ZrWMo<sub>14</sub> (Cmmm) was studied in r²SCAN, where its N(E<sub>F</sub>) equals 0.49 per eV per atom.